Calculated properties

rev-vdW-DF2//r²SCAN+rVV10 run on amorphous Si3N4 surface with 4.3 F/nm² and 4.3 NH/nm², etch step (*N)3SiF + CHF3(g) → (*N)2SiF2 + *N(CHF2) (CHF3 breaking the Si-N back bond), attack on the 1.73 Å bond of the Si with pre-reaction bonds to F (1.58 Å) and N (1.73, 1.77, 1.80 Å), in a cell of 1.16 nm² (remark: not checked against measurements; one patch of a glass that a learned potential made; one site of one small amorphous model; the surface is metastable, as it has a lower form) finished: E_ads = E(surface + reactant) − E(surface) − E(reactant) = -0.28 eV, reaction energy at the most favourable site found (product relative to separated reactants) = -0.79 eV
r²SCAN with semicore states run on amorphous InGaZnO4, O atom (bonded to 4 In at 2.12 to 2.30 Å), defect-free, quenched sample 8 (remark: such values missed their lab check; a learned potential made the glass) finished: ¹⁷O C_Q = -1.21 MHz